Calculations on a neutral Ru vacancy (11-fold site) in YRu6P4 (space group P-6m2) (33-atom cell, from the pure elements) with PBEsol yield a defect formation energy of 1.9 eV.
With HSE03, we obtain for the (100) facet of In₅Cl₃I₂ (space group No. 12) (19.0 Å thick film) a computed minimum direct band gap of 2.104 eV.
Calculations on SrY4In5 (space group P4/mmm) with PBEsol (remark: without LO-TO splitting) yield a maximum zone-center phonon frequency (no LO-TO splitting) of 155 cm⁻¹.
With HSE06, we obtain for Sc₂Pd₃Al (space group No. 164) (remark: doubtful: it includes the strain energy of another functional's geometry) a heat of formation of -1.1 eV atom⁻¹.
Calculations on Pt_Ni (next to 7 Ni and 5 Ti) in Ti₂Ni₃ (space group No. 63) (doped with 8.33% platinum) with PBEsol yield a DOS within ~0.4 eV of E_F of 0.807 states/eV per atom.
With HSE06, we obtain for Ca substituting for Nb in Nb2AlC MAX phase (space group P63/mmc) (1 in 16) a DOS within ~0.4 eV of E_F of 0.282 states/eV per atom.
With HSE06, we obtain for Sn₃Si₃N₈ (space group No. 44) a B_0 of 245 GPa.
Calculations on the (100) facet of Sr₂Sb (space group No. 139) (9.9 Å thick film) with PET-MAD-S 1.6 (machine-learned potential) yield a surface formation energy of 0.5 J/m2.
Calculations on the (110) facet of chalcopyrite GaAlAs₂ (6.0 Å thick film) with WC yield an ionization potential of 5.2 eV.
With r2SCAN+rVV10, we obtain for Ni₁₀Al₂SeS₃ (space group No. 38) a volume per atom of 14 Å³ per atom.
With r²SCAN, we obtain for the (10-10) facet of Cs₂CaCdI₆ (space group No. 164) (21.4 Å thick film) a surface formation energy of 0.1 J/m2.
With r²SCAN, we obtain for Zr3GeO (space group Cmcm) a DOS within ~0.2 eV of E_F of 0.352 states/eV per atom.